| Crystal | Symmetry | System | Theory | Volume [Å³/atom] |
|---|---|---|---|---|
| TaV2Rh3Ni6 | C2/m | +4.5% biaxial strain in the (100) plane | r²SCAN | 12.9 |